Computed values

crystal; space group; method; result
La2Bi2O7; Fd-3m; r²SCAN; "first-neighbor distance r(Bi–O) 2.22 angstrom; first-neighbor distance r(La–O) 2.42 angstrom"
TeSe2O6; R3; r2SCAN+rVV10; "first-neighbor distance r(Se–O) 1.71 angstrom; first-neighbor distance r(Te–O) 2.16 angstrom"
RbCr3O8; C2/m; r2SCAN+U; "first-neighbor distance r(Cr–O) 1.60 angstrom; first-neighbor distance r(Rb–O) 2.95 angstrom"
Hg3TeS2; Cc; r2SCAN+rVV10; "first-neighbor distance r(Hg–S) 2.53 angstrom; first-neighbor distance r(Hg–Te) 2.79 angstrom"
behoite (Be(OH)2); -; r²SCAN; "first-neighbor distance r(O–H) 0.97 angstrom; first-neighbor distance r(Be–O) 1.62 angstrom"
trechmannite AgAsS2; -; r²SCAN; "first-neighbor distance r(As–S) 2.23 angstrom; first-neighbor distance r(Ag–S) 2.61 angstrom"
Mg2V3O8; P63mc; r2SCAN+U; "first-neighbor distance r(V–O) 1.88 angstrom; first-neighbor distance r(Mg–O) 1.94 angstrom"
Ba2RuH6; Fm-3m; r²SCAN; "first-neighbor distance r(Ru–H) 1.73 angstrom; first-neighbor distance r(Ba–H) 2.85 angstrom"